crystal & space group & case & functional & remark & result & experiment \\
\hline
Al$_{2}$BiLaO$_{6}$ & I$\bar{4}$2m & - & PBE & - & atomic volume 11 Å^3/atom & - \\
cubic Ti$_{2}$C & - & neutral C-site vacancy, C-rich limit, 24-atom supercell & r²SCAN & - & E$_{f}$ 3.4 eV & - \\
Al$_{2}$GaInZn$_{2}$O$_{8}$ & C2/m & - & PBEsol & - & mass density 5.610 g/cc; average nearest-neighbour interatomic distance 1.956 angstrom; unit cell dimension a 10.19 angstrom; cell parameter along the b axis 5.831 angstrom; lattice parameter c 6.000 angstrom; angle β between the conventional lattice vectors a and c 124.3 ° & - \\
PtNiGe & Pmmn & (100) surface, 5.6 Å film & r²SCAN & - & workfunction 4.9 eV & - \\
(110)-oriented Al$_{2}$CuCo surface & P4/mmm & 6.1-Å-thick slab & vdW-DF-cx & doubtful: it includes the strain energy of another functional's geometry & surface energy σ 1.9 J/m2 & - \\
GeSi$_{2}$N$_{4}$ & Pm & - & PBE+D3(BJ) & - & calculated largest energy gap near the Fermi level 3.750 eV; calculated highest occupied to lowest unoccupied eigenvalue gap 3.750 eV & - \\
GeSiO4 & Cmmm & (010) surface, 6.2 Å film & HSEsol & - & electron affinity (EA) 5.4 eV & - \\
Mo$_{3}$WSe$_{4}$Te$_{4}$ & Pm & - & rev-vdW-DF2 & - & unit cell dimension a 5.917 angstrom; cell parameter along the b axis 3.419 angstrom; lattice parameter c 13.63 angstrom & - \\
In4TeSeS2 & P3m1, no. 156 & - & r2SCAN+D3(BJ)-ATM & - & conduction-band effective mass 0.14 m_0 & - \\
(010)-oriented In$_{3}$Ag$_{2}$Au$_{3}$Pd$_{4}$ surface & Imm2 & 18.9-Å-thick slab & PBE & - & average nearest-neighbour interatomic distance 2.849 angstrom; film thickness t from the outermost nuclear positions 16.68 angstrom; smallest interatomic separation 2.775 angstrom & - \\
SiC$_{7}$ & P$\bar{4}$2m & with +0.8% equibiaxial strain applied parallel to (001) & HSE06 & - & calculated largest energy gap near the Fermi level 3.530 eV; calculated highest occupied to lowest unoccupied eigenvalue gap 3.530 eV & - \\
open-framework Si (Si24) & Cmcm & neutral Si vacancy (site 2 of 3), 60-atom cell & r²SCAN & doubtful & total spin magnetic moment of the cell 0.220 Bohr magnetons; largest atomic spin magnetic moment 0.038 Bohr magnetons & - \\
(11$\bar{2}$0)-oriented W$_{2}$TaC$_{3}$ surface & P$\bar{6}$m2 & 5.9-Å-thick slab & r²SCAN & - & workfunction 4.5 eV & - \\
BAs & I$\bar{4}$m2 & with -0.8% equibiaxial strain applied parallel to (001) & PBEsol & - & calculated largest energy gap near the Fermi level 1.012 eV; calculated highest occupied to lowest unoccupied eigenvalue gap 1.012 eV & unstrained BAs (zincblende, F-43m): band gap 1.82 eV \\
GaIn$_{3}$SbP$_{3}$ & R3m & - & MACE-MPA-0 (machine-learned potential) & - & atomic volume 27 Å^3/atom & - \\
Ni$_{3}$S$_{4}$ & I4$_{1}$/amd & - & r²SCAN & - & density of states within about 0.4 eV of the Fermi energy 0.581 states/eV per atom & - \\
Ti2TaW3 & P3m1 & (11-20) surface, 4.5 Å film & PBEsol & - & surface energy σ 2.8 J/m2 & - \\
AgCo$_{3}$ & Pm$\bar{3}$m & - & EAM (force field) & - & polycrystalline transverse sound velocity 2.404 km s⁻¹; Debye temperature (elastic) 343.3 K & - \\
CuAu-type In$_{0.5}$Ga$_{0.5}$P & - & - & PET-OMat-S (machine-learned potential) & - & arithmetic mean of the Voigt and Reuss shear moduli 37.47 GPa; Young's modulus E in the Hill approximation 94.77 GPa; alloy formation enthalpy from the F$\bar{4}$3m parent compounds InP and GaP 22.42 meV/atom; VRH Poisson's ratio 0.265; speed of sound (longitudinal, polycrystalline) 5.191 km s⁻¹; polycrystalline transverse sound velocity 2.937 km s⁻¹ & - \\
ordered Ge$_{0.2}$Si$_{0.8}$ & C2/m & - & SevenNet-l3i5 (machine-learned potential) & - & formation energy from the elements 0.0 eV per atom & - \\
ZnSiPAs & Cc & - & PBEsol & - & unit cell dimension a 7.743 angstrom; cell parameter along the b axis 7.750 angstrom; lattice parameter c 6.562 angstrom & - \\
(100)-oriented Te$_{5}$Se surface & C2 & 11.8-Å-thick slab & HSE06 & - & ionization potential 5.4 eV & - \\
(111)-oriented vacancy-ordered double perovskite SnCs$_{2}$I$_{6}$ surface & - & 20.0-Å-thick slab & r2SCAN+D3(BJ)-ATM & doubtful: it includes the strain energy of another functional's geometry & surface energy σ 0.1 J/m2 & - \\
GeSSe & P3m1 & - & TPSS & doubtful: it includes the strain energy of another functional's geometry & formation energy from the elements -0.2 eV per atom & - \\